DFT-r2SCAN predicts that monoclinic Hf2ON2 (Cc) has a SOC-corrected cohesive energy of 7.29 eV/atom.